DFT results

Formula; Space group; System; Functional; Remark; Result
B2HfNb; Amm2; -; GGA-PBEsol; -; "density of states N(E) averaged over approximately E_F ± 0.2 eV 0.350 states/eV per atom; mean carrier speed at the Fermi energy 5.078 10⁵ m/s; direction-averaged ω_p 4.775 eV; product of resistivity and electron mean free path, averaged over directions 12.20 10⁻¹⁶ Ω m²"
S2Se3Zn5; R-3m; -; SevenNet-0 (machine-learned potential); without LO-TO splitting; highest Γ-point phonon frequency 249 cm^-1
CdSnF6; Fm-3m; on the lattice of CaSnF6; PBEsol+D3(BJ)-ATM; -; theoretical min. direct gap 3.694 eV
MgNaP; P4/nmm; -; r2SCAN meta-GGA; -; formation energy per atom -0.77 eV/atom